crystal & symmetry & case & theory & remark & result \\
\hline
GaBi & P63/mmc & - & PBEsol & - & E$_{form}$ 0.1 eV/atom \\
O3-sodium chromite & - & - & LDA (VWN) & - & total magnetic moment per atom 0.8 Bohr magnetons per atom \\
Ti$_{3}$CN$_{2}$ & P-3m1, #164 & ε$_{biax}$ = -0.8% in the (0001) plane & PBE & - & volume per atom 10 Å^3/atom \\
AlGa$_{7}$P$_{3}$As$_{5}$ & Cm, #8 & - & LDA & - & hole effective mass (harmonic mean over directions) 0.104 m_0 \\
TiZrHf$_{2}$O$_{8}$ & Cmmm, #65 & - & r²SCAN & - & volume per atom 12 Å^3/atom \\
Al$_{4}$Te$_{2}$SeS & P3m1, #156 & under 4 GPa pressure & MACE-MPA-0+D3(BJ) (machine-learned potential) & without LO-TO splitting & highest optical phonon frequency at Γ 437 1/cm \\
InScAl$_{2}$N$_{4}$ & R3m, #160 & - & LDA (VWN) & - & calculated min. direct gap 2.331 eV \\
ScBP$_{2}$ & P-3m1, #164 & under 5 GPa pressure & r²SCAN & - & cell parameter a 3.251 Å; lattice parameter c 12.67 Å; calculated density 3.370 g/cm^3; avg. NN distance r$_{NN}$ 2.224 Å; shortest B–neighbor distance in the first coordination shell 1.970 Å; maximum first-shell B–neighbour separation r$_{max}$ 1.970 Å \\